First-principles data

crystal & system & theory & remark & QCC C_Q for Zn-67 [MHz] & electric-field-gradient (EFG) asymmetry η \\
\hline
amorphous InGaZnO4 quenched at 3 K/ps & Zn atom (bonded to 4 O; to 5 O without the defect; 2.57 Å from the defect) at interstitial H (charge -1; as a hydroxyl; nearest metals Ga at 2.3 Å, Zn at 2.5 Å, Zn at 2.6 Å, In at 3.0 Å and Zn at 3.1 Å) & r²SCAN & such values missed their lab check; a learned potential made the glass; it may ionize in a larger cell; metals trap two of the electrons, and in HSE06 such forms are almost never as stable as charge +1 & 20.1 & 0.76 \\